{"formula": "Al₂(CN₂)₃", "sg": "R3̄c", "xc": "r2SCAN+rVV10", "enthalpy of formation [eV atom⁻¹]": -0.6}
{"formula": "VO2F", "sg": "Pmmn", "case": "(110) surface", "xc": "r2SCAN+rVV10", "specific surface energy [J/m2]": 0.1}
{"formula": "Mg2BeSi3P6", "sg": "I-42d", "case": "temperature: 300", "xc": "r²SCAN", "lattice thermal conductivity κL in the c direction at 300 K from the phonon BTE with the r2SCAN functional [W m⁻¹ K⁻¹]": 19.44}
{"formula": "WB₆O₁₂", "sg": "R3̄", "xc": "r²SCAN", "average sound velocity vm [km/s]": 2.88, "fastest elastic wave speed in any crystal direction [km/s]": 6.08, "min. single-crystal sound speed (all directions) [km/s]": 1.94, "Zac (polycrystalline) [MRayl]": 17.4, "Cahill–Watson–Pohl κL,min at T = 300 K [W m⁻¹ K⁻¹]": 1.05}
{"formula": "Cr₄Ti₅SiO₁₈", "sg": "P1̄", "xc": "r2SCAN+U", "mass per unit volume [g/cm3]": 4.53}
{"formula": "La14Ti12O45", "sg": "P-3", "case": "(10-10) surface", "xc": "r²SCAN", "specific surface energy [J/m2]": 1.2}
{"formula": "ordered Sn₀.₅Ge₀.₅S", "sg": "Pmc2₁", "xc": "r2SCANh", "calculated smallest direct band-gap energy Eg,dir [eV]": 2.02, "calculated fundamental gap including spin–orbit effects [eV]": 1.61, "mass per unit volume [g/cm3]": 4.48, "E_hull (compound itself excluded from the hull) [meV/atom]": 47}
{"formula": "orthorhombic yttrium tungstate", "sg": "Pbcn", "xc": "HSE06", "calculated smallest direct band-gap energy Eg,dir [eV]": 6.23}